{"formula": "NiCo₃Si₈", "sg": "C2/m", "case": "(100)-plane biaxial strain: +2.4%", "xc": "GGA-PBE", "lattice constant a [angstrom]": 12.41, "b [angstrom]": 3.886, "unit-cell edge length c [angstrom]": 6.727, "mass density [g/cm3]": 4.790, "average nearest-neighbor distance ⟨d_NN⟩ [angstrom]": 2.321, "minimum distance from Co to its nearest neighbors [angstrom]": 2.303}
{"formula": "PbAuNi₂", "sg": "Fm3̄m", "case": "in the unit cell of Ni₂AuSn", "xc": "BLYP", "DOS within ~0.2 eV of E_F [states/eV per atom]": 0.727, "Fermi velocity averaged over the Fermi surface [10⁵ m/s]": 5.005, "maximum local spin moment [Bohr magnetons]": 0.000}